Calculations on Na2PdF3Cl (Amm2) with TASK yield a CBM effective mass of 1.38 m_0.

Calculations on trigonal Mg3Be3SeTe5 (No. 156) with r2SCAN yield a CBM effective mass of 0.43 m_0.

With MS-B86bl, we obtain for rhombohedral MnK2GeF6 (No. 148) a CBM effective mass of 0.89 m_0.

With LDA, we obtain for rhombohedral InCaSbSe (No. 160) a CBM effective mass of 0.05 m_0.

With PBEsol, we obtain for monoclinic GeSi13 (No. 8) (remark: doubtful) a CBM effective mass of 0.26 m_0.

With r2SCAN+D3(BJ)-ATM, we obtain for monoclinic C12H8AgN5O3 (No. 5) a CBM effective mass of 2.57 m_0.

With PBEsol, we obtain for Na4MgSi2Se6 (C2) (-3% uniaxial strain along [100]) (remark: doubtful) a CBM effective mass of 0.72 m_0.

With r2SCAN+D3(BJ), we obtain for monoclinic C4H8CuN2O4 (No. 14) (remark: doubtful) a CBM effective mass of 5.29 m_0.

Calculations on rhombohedral TaBiBa2O6 (-2.4% uniaxial strain along [11-20], other dimensions held) with r2SCAN (remark: doubtful: the cells may differ in a second way, such as a distortion that only some of them made, so their differences needn't come from the stated change) yield a CBM effective mass of 0.48 m_0.

With PBEsol, we obtain for LiNbO3-type SnZnO3 (+1.2% uniaxial strain along [1-100]) a CBM effective mass of 0.18 m_0.

Calculations on monoclinic C6H10O6 (No. 5) (at 4 GPa) with rVV10 (remark: doubtful) yield a CBM effective mass of 5.77 m_0.

With r2SCAN+D3(BJ), we obtain for monoclinic C6H6S6 (No. 14) (+1.6% uniaxial strain along [010]) a CBM effective mass of 1.56 m_0.

With WC, we obtain for cubic RhHfLiGe (No. 216) a CBM effective mass of 0.56 m_0.

With N12, we obtain for orthorhombic SiCl2F3I (No. 64) (at 1 GPa) a CBM effective mass of 1.70 m_0.

Calculations on C8H4N2S2 (P21/c) (at 2 GPa) with r2SCAN+rVV10 (remark: doubtful) yield a CBM effective mass of 3.86 m_0.

Calculations on SiO2 (Cc) (+1.5% shear strain between [010] and [001]) with GLLB-SC yield a CBM effective mass of 0.60 m_0. Experimentally, SiO2 (amorphous) has an electron mass of 0.5 m_e (film, tunnelling effective mass, thermally grown thin oxide, Fowler-Nordheim tunnelling).